DFT results

When Nb substituting for Ta (next to 5 Ta and 3 W) in Ta4W3 (R-3m) (1 in 16) is calculated with optB86b-vdW, the electronic density of states near the Fermi level (within about 0.4 eV) is 0.842 states/eV per atom.